First-principles data

Crystal; Symmetry; Method; Result
Rb2PaTe3O12; R-3m; DFT-r2SCAN; "nearest-neighbour bond length d(Te–O) 1.94 Å; nearest-neighbour bond length d(Pa–O) 2.17 Å; nearest-neighbour bond length d(Rb–O) 3.17 Å"
Y5AsSe5; C2/m; r²SCAN+rVV10; "nearest-neighbour bond length d(Y–Se) 2.80 Å; nearest-neighbour bond length d(Y–As) 2.82 Å"
Zn2Zr3; No. 136; DFT-r2SCAN; "smallest zinc–zinc separation d_min 2.59 Å; nearest-neighbour bond length d(Zr–Zn) 2.80 Å"
Sc2Ta2C3; C2/m; DFT-r2SCAN; "nearest-neighbour bond length d(Ta–C) 2.12 Å; nearest-neighbour bond length d(Sc–C) 2.31 Å"
NaBiHgCl6; P-31c; r²SCAN+rVV10; "nearest-neighbour bond length d(Hg–Cl) 2.68 Å; nearest-neighbour bond length d(Bi–Cl) 2.72 Å; nearest-neighbour bond length d(Na–Cl) 2.81 Å"
Hf6Rh7Ga16; Fm-3m; DFT-r2SCAN; "nearest-neighbour bond length d(Rh–Ga) 2.51 Å; nearest-neighbour bond length d(Hf–Ga) 2.73 Å"
ScSI; No. 59; r²SCAN+rVV10; "nearest-neighbour bond length d(Sc–S) 2.55 Å; nearest-neighbour bond length d(Sc–I) 2.88 Å"
La3BC3; No. 63; DFT-r2SCAN; "nearest-neighbour bond length d(B–C) 1.45 Å; nearest-neighbour bond length d(La–C) 2.49 Å"
InCuPd2; No. 225; DFT-r2SCAN; "nearest-neighbour bond length d(Pd–Cu) 2.71 Å; nearest-neighbour bond length d(Pd–In) 2.71 Å"
Pd3CuAg4O8; No. 12; DFT-r2SCAN; "nearest-neighbour bond length d(Cu–O) 1.89 Å; nearest-neighbour bond length d(Pd–O) 1.98 Å; nearest-neighbour bond length d(Ag–O) 2.00 Å"
YbCrF5; C2/c; r²SCAN+U; "nearest-neighbour bond length d(Cr–F) 1.92 Å; nearest-neighbour bond length d(Yb–F) 2.18 Å"
Tl4RbF12; No. 229; DFT-r2SCAN; "nearest-neighbour bond length d(Tl–F) 2.20 Å; nearest-neighbour bond length d(Rb–F) 2.98 Å"
NiZnGe2O6; No. 14; r²SCAN+U; "nearest-neighbour bond length d(Ge–O) 1.72 Å; nearest-neighbour bond length d(Zn–O) 1.97 Å; nearest-neighbour bond length d(Ni–O) 2.04 Å"
Bi2Pt7RhSb2; No. 139; DFT-r2SCAN; "nearest-neighbour bond length d(Pt–Sb) 2.60 Å; nearest-neighbour bond length d(Pt–Bi) 2.78 Å; smallest platinum–platinum separation d_min 2.80 Å; nearest-neighbour bond length d(Rh–Pt) 2.80 Å"
RhLi2NaF6; No. 146; DFT-r2SCAN; "nearest-neighbour bond length d(Li–F) 1.90 Å; nearest-neighbour bond length d(Rh–F) 1.97 Å; nearest-neighbour bond length d(Na–F) 2.19 Å"
Bi4SrBa5; No. 12; r²SCAN+rVV10; "nearest-neighbour bond length d(Ba–Bi) 3.46 Å; nearest-neighbour bond length d(Sr–Bi) 3.59 Å"
Gd3CeS4; No. 12; DFT-r2SCAN; "nearest-neighbour bond length d(Gd–S) 2.78 Å; nearest-neighbour bond length d(Ce–S) 2.87 Å"
PdRhSc2; No. 225; DFT-r2SCAN; "nearest-neighbour bond length d(Sc–Pd) 2.82 Å; nearest-neighbour bond length d(Sc–Rh) 2.82 Å"
RhNi2Co2; No. 12; DFT-r2SCAN; "smallest cobalt–cobalt separation d_min 2.45 Å; smallest nickel–nickel separation d_min 2.47 Å; nearest-neighbour bond length d(Co–Rh) 2.52 Å"
CrWO4; P21/c; r²SCAN+U; "nearest-neighbour bond length d(W–O) 1.95 Å; nearest-neighbour bond length d(Cr–O) 1.99 Å"
Y5O10Te2Br3; No. 12; DFT-r2SCAN; "nearest-neighbour bond length d(Te–O) 1.83 Å; nearest-neighbour bond length d(Y–O) 2.14 Å; nearest-neighbour bond length d(Y–Br) 3.04 Å"
U2BaCs2O7; No. 139; r²SCAN+U; "nearest-neighbour bond length d(U–O) 1.98 Å; nearest-neighbour bond length d(Ba–O) 2.96 Å; nearest-neighbour bond length d(Cs–O) 3.14 Å"
BiPd5; No. 12; DFT-r2SCAN; "smallest palladium–palladium separation d_min 2.81 Å; nearest-neighbour bond length d(Pd–Bi) 2.84 Å"
CaHBr; Cmcm; r²SCAN+rVV10; "nearest-neighbour bond length d(Ca–H) 2.30 Å; nearest-neighbour bond length d(Ca–Br) 3.01 Å"